First-principles data

According to r2SCAN+rVV10, a single B adatom on the Ru(0001) surface has a d_min(adatom–Ru) at the saddle point of the lowest-energy hopping path of 1.94 angstrom, an adatom z coordinate at the saddle point of the easiest hop, with the clean surface's topmost atom at z = 0 of 1.27 angstrom, a net Bader charge at the saddle point of the lowest-energy hopping path of 0.08 e and a magnitude of the Hirshfeld atomic spin population N↑ − N↓ of the adatom at the easiest hop's saddle point of 0.00 μB.